- yttrium scandium indium nitride (YSc₂In₂N₅) (#160): rSCAN hole eff. mass (directional harmonic avg.) 0.439 m₀
- Ge₂SbAsS₅ (#156): rev-vdW-DF2 hole eff. mass (directional harmonic avg.) 1.124 m₀